Simulation summary

Cl2FRb [Cm, no. 8], (010) surface, 6.9 Å film by LDA => IP 6.1 eV
rutile GeO2 [P42/mnm, no. 136] by PBEsol => median of the energy distribution of optical transitions 10.02 eV
AgNO3 [P21212, no. 18], (001) surface, 5.1 Å film by LDA => IP 7.0 eV
Al2Ga4In2S4Se3Te [Cm, no. 8] by r²SCAN+D3(BJ) => harmonic mean of the directional hole effective masses 0.328 mₑ
davemaoite (CaO3Si) [Pm-3m, no. 221], substitutional Rh on the Si site (Rh_Si), 1 in 8 by r2SCAN => substitution energy 7.8 eV
Mo2Se7TeV2 [Cm, no. 8], substitutional Cr on the vanadium site (Cr_V) (next to 4 Se and 2 Te), 1 in 4 by r²SCAN+rVV10 => density of states within about 0.4 eV of the Fermi energy 0.196 states/eV per atom, spin polarization near EF 45.29 %, total magnetic moment per cell 5.003 μB, largest atomic spin magnetic moment 2.636 μB
Chevrel-phase Mo3Te4, substitutional Bi on the Mo site (Bi_Mo), 1 in 12 by r²SCAN+rVV10 => substitution energy 2.7 eV
AlTi2 [P63/mmc, no. 194], (10-10) surface, 7.8 Å film by r2SCAN => mean distance to the closest neighbouring atom 2.594 Å, film thickness t from the outermost nuclear positions 6.681 Å, shortest interatomic distance d_min 2.580 Å
InSbSSe2 [P3m1], sheet, 1 layer by r²SCAN+D3(BJ) => ΔEf -0.5 eV/atom
CoFe2 [I4/mmm, no. 139], (110) surface, 7.9 Å film by HSE12s (remark: doubtful: it includes the strain energy of another functional's geometry) => surface energy 2.3 J/m²
Hg2Mg3SSe2Te2 [Pm, no. 6] by MACE-MPA-0 (machine-learned potential) => ΔEf -0.7 eV/atom
Al4Ga3P7 [R3, no. 146], neutral interstitial Al (Al_i), 28-atom cell, from the pure elements by HSE06 (remark: doubtful: it includes the strain energy of another functional's geometry) => E_form 4.5 eV
YAgS2 [C2], (100) surface, 6.6 Å film by r2SCAN => mean distance to the closest neighbouring atom 2.490 Å, film thickness t from the outermost nuclear positions 6.036 Å, shortest interatomic distance d_min 2.445 Å
Cd2SeTe2Zn [I-4m2, no. 119], neutral Te on the Se site (Te_Se), 30-atom cell, from the pure elements by LDA (remark: doubtful: it includes the strain energy of another functional's geometry) => E_form 0.1 eV
Cu8Pt2Rh [C2/m, no. 12], neutral Rh on the Cu site (Rh_Cu) (site 4 of 4), 33-atom cell by r2SCAN => density of states within about 0.4 eV of the Fermi energy 0.622 states/eV per atom
Au2In3PtSc3 [P31m, no. 157], substitutional Cu on the Au site (Cu_Au), 1 in 6 by PBEsol => density of states within about 0.4 eV of the Fermi energy 0.484 states/eV per atom
BPt4Sr [P6/mmm, no. 191] by PBEsol => density of states within about 0.4 eV of the Fermi energy 0.516 states/eV per atom
GaSn2Zr5 [C2/c, no. 15], neutral vacancy on the Zr sublattice (V_Zr) (15-fold site), 32-atom cell by r2SCAN => density of states within about 0.4 eV of the Fermi energy 0.850 states/eV per atom
ZrPtIn5 [P4/mmm], Al substituting for In (11-fold site), 1 in 20 by r2SCAN => density of states within about 0.4 eV of the Fermi energy 0.410 states/eV per atom
AgCdLiSSe3Si [P1, no. 1] by r2SCAN (remark: doubtful) => harmonic mean of the directional hole effective masses 0.870 mₑ
Cs2Zn2STe2 [C2/m], (110) surface, 8.2 Å film by HSE06 => surface energy 0.2 J/m²
Sc4MoWO12 [Amm2] by HSE06 => average distance from W to its 4 nearest neighbors 1.775 Å
BiSb3Sc5Te [Cm, no. 8] by GAM (remark: doubtful: it includes the strain energy of another functional's geometry) => mixing energy relative to Sc5Bi4Te and Sc5Sb4Te in the I4/m structure 1.716 meV atom⁻¹
AlPt2 [Pnma, no. 62], (100) surface, 10.8 Å film by r2SCAN => surface energy 2.0 J/m²
CoGa2Sc4Zn [R-3m, no. 166], neutral Co on the Zn site (Co_Zn), 32-atom cell, from the pure elements by HSE06 (remark: doubtful: it includes the strain energy of another functional's geometry) => E_form -0.4 eV
MoRh3Zn2 [P4/mmm, no. 123], (110) surface, 4.0 Å film by HSE06 => density of states within about 0.2 eV of the Fermi energy 0.544 states/eV per atom
Ir2PbSn [Amm2, no. 38] by BEEF-vdW => volume 21 Å³/atom
Mg2CdS2Se [Cmc21], (010) surface, 3.6 Å film by r2SCAN => surface energy 0.4 J/m²
CGe3Si3Sn [Pmm2, no. 25], neutral Ge on the Sn site (Ge_Sn), 32-atom cell by PBEsol => density of states within about 0.4 eV of the Fermi energy 0.180 states/eV per atom
ScPdAuAg [I-4m2] by HSE06 => calculated E_gap 0.0 eV
Ga3NPSb [Cm, no. 8], (010) surface, 7.5 Å film by HSE06 => E_vac − E_CBM 3.5 eV
Ga2Pt2Rh [P-3m1, no. 164], (10-10) surface, 10.7 Å film by PBEsol => work function 4.7 eV